Calculated properties

LiZn2BS4 (Pnma) was studied in HSE06, where its formation energy equals -0.9 eV atom⁻¹.
Y11BeW12O48 (P1) was studied in r2SCAN+U, where its formation energy equals -2.9 eV atom⁻¹.
Within r2SCAN, delafossite CuTaN2 (R-3m) is found to have a formation energy of -0.7 eV atom⁻¹.
intermetallic Ta3Ru8Sn5 (R-3m) was studied in r2SCAN, where its formation energy equals -0.3 eV atom⁻¹.
Within r2SCAN, Ti4IrB3C2 (P-3m1) is found to have a formation energy of -1.0 eV atom⁻¹.
Within HSEsol, lanthanum gallium aluminum oxide (La2GaAlO6) (R-3) is found to have a formation energy of -3.2 eV atom⁻¹.
Cs2Rb3Na2Ag8V5O20 (C2) was studied in r2SCAN+rVV10, where its formation energy equals -1.8 eV atom⁻¹.
GeAs (P-1) was studied in r2SCAN, where its formation energy equals 0.0 eV atom⁻¹.
Within r2SCAN, titanium ruthenium aluminum silicide (Ti3Ru6AlSi2) (Fddd) is found to have a formation energy of -0.9 eV atom⁻¹.
Within r2SCAN+rVV10, K2HgSiTe4 (I-42m) is found to have a formation energy of -0.7 eV atom⁻¹.
Within r2SCAN, magnesium zinc ruthenium fluoride (Mg7Zn4RuF24) (Pmmm) is found to have a formation energy of -3.2 eV atom⁻¹.
zirconium germanide (ZrGe2) (P6222) was studied in r2SCAN, where its formation energy equals -0.5 eV atom⁻¹.
Within r2SCAN, intermetallic Ta3Ag2 (C2/m) is found to have a formation energy of 0.1 eV atom⁻¹.
Within r2SCAN+U, BaNi3O7 (R-3) is found to have a formation energy of -1.2 eV atom⁻¹.
Within r2SCAN, praseodymium rhodium sulfide (PrRhS3) (Pnma) is found to have a formation energy of -1.4 eV atom⁻¹.
aluminum bismuth antimonide (Al2BiSb) (P-4m2) was studied in r2SCAN, where its formation energy equals -0.1 eV atom⁻¹.